Simulation summary

Si(001)-(2×1) surface terminated with hydrogen except at the reaction site, band of the symmetric Si-H stretch of SiH3 bonded to Ge (2 modes per cell) at the reacting site after the step Si2H6(g) → SiH3* + SiH3* (at neighbouring atoms of two dimers in one row (bare Ge and bare Ge)), 2.4 nm² cell
functional: PBEsol
remark: not checked against measurements; the product may have lower forms; rough, from few k-points
IR intensity per cell summed over both in-plane directions: 72 km/mol

(101)-oriented alpha-cristobalite SiO2 with 4.9 Q3 Si-OH surface sites per nm², band of the rock of CH3 bonded to In (mixed with the motion of the slab's own bonds; 4 modes per cell) at the reacting site after the step O-H* + InMe3 → O-InMe2* + CH4, 1.6 nm² cell
functional: PBEsol
remark: not checked against measurements; the product may have lower forms; less sure, as it couples to atoms that were held
integrated IR absorption intensity per cell, polarised along the surface normal: 79 km/mol